First-principles data

Ag$_{2}$MgY$_{2}$ (P4/mbm, no. 127)
functional: r²SCAN
occupation n_4d per Y atom: 2.3
E$_{F}$-referenced center of mass of the occupied Y 4d partial DOS: -1.68 eV
occupation n_4d per Ag atom: 9.7
E$_{F}$-referenced center of mass of the occupied Ag 4d partial DOS: -5.43 eV

V$_{3}$Hf$_{3}$N (Fd$\bar{3}$m, no. 227)
functional: r²SCAN
occupation n_5d per Hf atom: 2.9
E$_{F}$-referenced center of mass of the occupied Hf 5d partial DOS: -1.91 eV
occupation n_3d per V atom: 3.9
E$_{F}$-referenced center of mass of the occupied V 3d partial DOS: -1.32 eV
occupation n_2p per N atom: 4.1
E$_{F}$-referenced center of mass of the occupied N 2p partial DOS: -4.89 eV

Al$_{2}$CuMn (P4/mmm, no. 123)
functional: r²SCAN
occupation n_3d per Mn atom: 5.9
E$_{F}$-referenced center of mass of the occupied Mn 3d partial DOS: -2.46 eV
occupation n_3d per Cu atom: 9.7
E$_{F}$-referenced center of mass of the occupied Cu 3d partial DOS: -4.23 eV
occupation n_3p per Al atom: 2.5
E$_{F}$-referenced center of mass of the occupied Al 3p partial DOS: -4.26 eV

PuMnPbO$_{5}$ (P$\bar{1}$, no. 2)
functional: r2SCAN+U
occupation n_6s per Pb atom: 1.8
normalized first moment of the occupied Pb 6s projected density of states about the VBM: -5.80 eV
occupation n_6p per Pb atom: 0.9
normalized first moment of the occupied Pb 6p projected density of states about the VBM: -3.36 eV
occupation n_3d per Mn atom: 5.1
normalized first moment of the occupied Mn 3d projected density of states about the VBM: -2.60 eV

MnRbSb (P4/nmm, no. 129)
functional: r2SCAN+rVV10
occupation n_4p per Rb atom: 6.0
normalized first moment of the occupied Rb 4p projected density of states about the VBM: -12.14 eV
occupation n_3d per Mn atom: 5.4
normalized first moment of the occupied Mn 3d projected density of states about the VBM: -3.16 eV
occupation n_5s per Sb atom: 1.7
normalized first moment of the occupied Sb 5s projected density of states about the VBM: -8.84 eV

AlIr$_{2}$LaCa (Imm2, no. 44)
functional: r²SCAN
occupation n_3p per Al atom: 2.2
E$_{F}$-referenced center of mass of the occupied Al 3p partial DOS: -3.15 eV

Pa$_{2}$O$_{4}$S (R$\bar{3}$m, no. 166)
functional: r²SCAN
occupation n_3p per S atom: 4.5
normalized first moment of the occupied S 3p projected density of states about the VBM: -1.49 eV

K2ThTeO6 (Fm-3m)
functional: r²SCAN
occupation n_5s per Te atom: 0.7
normalized first moment of the occupied Te 5s projected density of states about the VBM: -8.87 eV
occupation n_5p per Te atom: 1.2
normalized first moment of the occupied Te 5p projected density of states about the VBM: -4.83 eV
occupation n_2p per O atom: 4.9
normalized first moment of the occupied O 2p projected density of states about the VBM: -1.83 eV

FeAgRb$_{2}$F$_{6}$ (Fm$\bar{3}$m, no. 225)
functional: r2SCAN+U
occupation n_2p per F atom: 5.7
normalized first moment of the occupied F 2p projected density of states about the VBM: -4.01 eV

Sn$_{2}$Ru$_{2}$LaCa (P4mm, no. 99)
functional: r²SCAN
occupation n_5s per Sn atom: 1.4
E$_{F}$-referenced center of mass of the occupied Sn 5s partial DOS: -7.79 eV
occupation n_5p per Sn atom: 2.9
E$_{F}$-referenced center of mass of the occupied Sn 5p partial DOS: -2.69 eV

Pt$_{2}$RuV$_{2}$ (C2/m, no. 12)
functional: r²SCAN
occupation n_3d per V atom: 3.8
E$_{F}$-referenced center of mass of the occupied V 3d partial DOS: -2.10 eV
occupation n_4d per Ru atom: 7.3
E$_{F}$-referenced center of mass of the occupied Ru 4d partial DOS: -2.80 eV
occupation n_5d per Pt atom: 8.8
E$_{F}$-referenced center of mass of the occupied Pt 5d partial DOS: -4.24 eV

Al$_{4}$Ga$_{4}$Mg$_{5}$ (I4/m, no. 87)
functional: r²SCAN
occupation n_4s per Ga atom: 1.4
E$_{F}$-referenced center of mass of the occupied Ga 4s partial DOS: -6.21 eV
occupation n_4p per Ga atom: 3.0
E$_{F}$-referenced center of mass of the occupied Ga 4p partial DOS: -2.89 eV
occupation n_3p per Al atom: 2.2
E$_{F}$-referenced center of mass of the occupied Al 3p partial DOS: -4.38 eV

AuZr$_{4}$Ge (P4/mcc, no. 124)
functional: r²SCAN
occupation n_4d per Zr atom: 3.1
E$_{F}$-referenced center of mass of the occupied Zr 4d partial DOS: -1.36 eV
occupation n_5d per Au atom: 9.4
E$_{F}$-referenced center of mass of the occupied Au 5d partial DOS: -5.51 eV
occupation n_4s per Ge atom: 1.3
E$_{F}$-referenced center of mass of the occupied Ge 4s partial DOS: -8.85 eV

PtFe$_{4}$V (F$\bar{4}$3m, no. 216)
functional: r²SCAN
occupation n_3d per V atom: 3.9
E$_{F}$-referenced center of mass of the occupied V 3d partial DOS: -1.81 eV
occupation n_3d per Fe atom: 6.8
E$_{F}$-referenced center of mass of the occupied Fe 3d partial DOS: -2.66 eV
occupation n_5d per Pt atom: 9.0
E$_{F}$-referenced center of mass of the occupied Pt 5d partial DOS: -3.66 eV

Al$_{2}$CoHf (Cmcm, no. 63)
functional: r²SCAN
occupation n_5d per Hf atom: 3.1
E$_{F}$-referenced center of mass of the occupied Hf 5d partial DOS: -2.35 eV
occupation n_3d per Co atom: 8.0
E$_{F}$-referenced center of mass of the occupied Co 3d partial DOS: -1.63 eV
occupation n_3p per Al atom: 2.3
E$_{F}$-referenced center of mass of the occupied Al 3p partial DOS: -3.29 eV

CsRbTlSb (Imm2)
functional: r2SCAN+rVV10
occupation n_6p per Tl atom: 1.9
occupation n_5s per Sb atom: 1.7
normalized first moment of the occupied Sb 5s projected density of states about the VBM: -8.39 eV
occupation n_5p per Sb atom: 4.0
normalized first moment of the occupied Sb 5p projected density of states about the VBM: -1.43 eV